GGA-PBEsol predicts that monoclinic AlGa₃N₈Sc₄ (Cm) has a volume of 10.2 Å³ per atom.
r2SCAN+D3(BJ) gives a neutral O interstitial in Te6O11Br2 (Cmcm) (38-atom cell) a computed gap between filled and empty levels of 1.625 eV.